DFT results

- AuAl [I4/mcm], (101) surface, 10.5 Å film: HSE work function φ 4.1 eV
- CrGeO4 [I41md], (110) surface, 6.6 Å film: LDA work function φ 6.7 eV
- Au₃Lu(100) slab [Pmmn], 9.8 Å film: r2SCAN+rVV10 work function φ 4.3 eV
- CrTiHf₂C₄(010) slab [C2/m], 4.7 Å film: GGA-PBEsol work function φ 3.8 eV
- In₅Ag₁₂Au₂(110) slab [C2/m], 13.3 Å film: GGA-PBEsol work function φ 4.4 eV
- AlV₃(110) slab [P4/mmm], 6.5 Å film: HSE work function φ 4.6 eV
- rock salt InAs(001) slab, 11.3 Å film: rMGGAC (remark: doubtful: the run may have ended in a false, metastable or unconverged electronic or spin state) work function φ 4.7 eV [experiment: InAs (F-43m): work function = 4.55 eV (300 K, photoelectric emission)]
- Ga₂Zn₂Y(100) slab [P4/nmm], 6.1 Å film: HSE (remark: doubtful: the cells may differ in a second way, such as a distortion that only some of them made, so their differences needn't come from the stated change) work function φ 3.8 eV
- BiMg₅, (101̄0) slab, about 8 Å thick ({11-20} on the underlying hexagonal axes), with Al for the outermost Mg: HSEsol work function φ 3.8 eV
- TaSn₂TiS₈ [P2/m], ultrathin sheet, 3 layers: HSEsol (remark: doubtful) work function φ 5.8 eV
- MoNiCu [P-6m2], (11-20) surface, 8.2 Å film: HISS work function φ 4.7 eV
- Cu₃Ni(100) slab [I4/mmm], 3.6 Å film: HISS work function φ 4.7 eV
- IrRu₅(101̄0) slab [P6̄2m], 4.0 Å film: r²SCAN work function φ 4.4 eV
- Pt₃Co₄Rh(010) slab [C2/m], 5.3 Å film: GGA-PBEsol work function φ 5.0 eV
- CrWB₂(110) slab [I4₁md], 6.4 Å film: GGA-PBEsol work function φ 4.9 eV
- Zn₂AgY₃(110) slab [P4/mmm], 10.0 Å film: vdW-DF2 work function φ 3.7 eV
- marcasite-type NiSe₂(100) slab, 9.7 Å film: GGA-PBEsol work function φ 5.1 eV
- Co₂IrTi₃(101̄0) slab [P3̄m1], 3.7 Å film: BEEF-vdW work function φ 4.0 eV
- RuNb₃(010) slab [Immm], 9.0 Å film: r²SCAN work function φ 4.4 eV
- ScZrZn2 [P4/mmm], (110) surface, 4.6 Å film: HSE work function φ 3.6 eV
- InAuLa(110) slab [Pnma], 8.1 Å film: AM05 work function φ 2.9 eV
- GaCoRuGe(110) slab [F4̄3m], 10.4 Å film: AM05 work function φ 4.6 eV
- MoGeO₂(112̄0) slab [R3̄m], 5.6 Å film: vdW-DF2 work function φ 4.6 eV
- La₂CaTe₃, (101̄0) slab, about 12 Å thick ({211} on the underlying cubic axes), with Lu for the outermost La: HISS (remark: doubtful: this k-mesh is coarse for a metal) work function φ 3.7 eV
- TaNi3 [R-3m], (0001) surface, 12.8 Å film: HSE work function φ 5.0 eV
- LaGa2Al4 [Cmmm], (100) surface, 4.2 Å film: GGA-PBEsol work function φ 4.1 eV
- ZnW₄Ta₅, (101) slab, about 13 Å thick ({510} on the underlying cubic axes), with Hf for the outermost Ta: vdW-DF3-opt2 work function φ 4.1 eV
- ZnCaBa(110) slab [P4/mmm], 10.9 Å film: GGA-PBEsol work function φ 2.6 eV
- Al₂IrTi(100) slab [I4̄m2], 11.7 Å film: r2SCAN+SOC work function φ 4.4 eV
- WV₄(112̄0) slab [R3̄m], 8.5 Å film: GGA-PBEsol work function φ 4.9 eV
- HfPd4In3 [I4/mmm], (100) surface, 9.3 Å film: GGA-PBEsol work function φ 4.5 eV
- Y2Zr2N3 [C2/m], (001) surface, 5.5 Å film: HSE work function φ 3.5 eV